{"formula": "FeAsP", "sg": "P2/m", "xc": "WC", "remark": "doubtful: it includes the strain energy of another functional's geometry", "formation energy from the elements [eV/atom]": -0.43}
{"formula": "GaPt4Mg3", "sg": "P4/mmm", "xc": "DFT (LDA)", "remark": "doubtful: it includes the strain energy of another functional's geometry", "formation energy from the elements [eV/atom]": -0.81}
{"formula": "HfFePd6", "sg": "P4/mmm", "xc": "DFT-r2SCAN", "remark": "not the ground state", "formation energy from the elements [eV/atom]": -0.52}
{"formula": "CrNb3Ti2N6", "sg": "P3m1", "xc": "DFT-HSE06", "remark": "doubtful: it includes the strain energy of another functional's geometry", "formation energy from the elements [eV/atom]": -1.23}
{"formula": "CrAs2", "sg": "C2/m", "xc": "DFT-r2SCAN", "formation energy from the elements [eV/atom]": -0.03}
{"formula": "C10H6Al2F4N4", "sg": "C2/m", "xc": "mBEEF", "remark": "doubtful: it includes the strain energy of another functional's geometry", "formation energy from the elements [eV/atom]": -0.64}
{"formula": "ZrBaGeO5", "sg": "C2/c", "xc": "DFT-r2SCAN", "formation energy from the elements [eV/atom]": -3.00}
{"formula": "PtNbMn4C2", "sg": "Immm", "xc": "DFT-PBEsol", "formation energy from the elements [eV/atom]": -0.24}